| crystal | space group | system | theory | remark | result |
|---|---|---|---|---|---|
| InGa$_{6}$As$_{4}$Sb$_{3}$ | P1 | neutral Sb$_\text{Ga}$ center (site 2 of 6), 28-atom cell | DFT (r2SCAN) | - | net spin moment of the cell 0.000 μB; largest spin moment on one atom 0.000 μB |
| Ti$_{3}$Co$_{2}$ | P4/mmm | Ir$_\text{Co}$ center (13-fold site), 1 in 16 | DFT (r2SCAN) | doubtful | net spin moment of the cell 12.38 μB |
| CaNi$_{2}$P$_{2}$O$_{8}$ | R-3 | Ba$_\text{Ca}$ center, 1 in 4 | PBEsol+U | - | net spin moment of the cell 0.000 μB; largest spin moment on one atom 1.726 μB |
| Na$_{2}$HgSe$_{2}$ | I4/mmm | neutral V$_\text{Hg}$ center, 25-atom cell | DFT (r2SCAN) | - | net spin moment of the cell 2 μB; largest spin moment on one atom 0.372 μB |
| Hg2NiTeO6 | R-3 | neutral Te-on-Hg antisite, 40-atom cell | DFT (r2SCAN) | not the ground state | net spin moment of the cell 8 μB; largest spin moment on one atom 1.694 μB |
| Mn$_{3}$Fe$_{3}$Co$_{2}$Ni$_{4}$ | P4mm | Pt$_\text{Ni}$ center (site 1 of 4), 25% Pt | AM05 | doubtful | net spin moment of the cell 13.08 μB |
| benitoite-type BaSi$_{4}$O$_{9}$ | - | Co$_\text{Si}$ center (6-fold site), 1 in 8 | DFT-PBEsol | - | net spin moment of the cell 1 μB; largest spin moment on one atom 0.721 μB |
| α-CaB$_{2}$H$_{8}$ | Fddd | neutral Ca$_\text{i}$ center, 44-atom cell | DFT-PBEsol | doubtful | net spin moment of the cell 0.443 μB; largest spin moment on one atom 0.034 μB |
| In$_{2}$Al$_{6}$P$_{5}$As$_{3}$ | P3m1 | neutral V$_\text{In}$ center (next to 4 P), 64-atom cell | SCAN | doubtful | net spin moment of the cell 1.072 μB |
| TiGeO$_{4}$ | I4$_{1}$md | neutral V$_\text{Ge}$ center, 48-atom cell | r²SCAN-L | doubtful: the moment doesn't fit the electron count, so bands are partly filled on this k-mesh | net spin moment of the cell 2.889 μB; largest spin moment on one atom 0.659 μB |
| Cs$_{5}$H$_{4}$Br | C2/m | neutral V$_\text{H}$ center (site 1 of 2), 30-atom cell | PBEsol+D3(BJ) | - | net spin moment of the cell 1 μB; largest spin moment on one atom 0.150 μB |
| RaSrNiWO$_{6}$ | F-43m | N$_\text{O}$ center, 1 in 24 | DFT (r2SCAN) | not the ground state; doubtful: the moment doesn't fit the electron count, so bands are partly filled on this k-mesh | net spin moment of the cell 7.667 μB; largest spin moment on one atom 1.737 μB |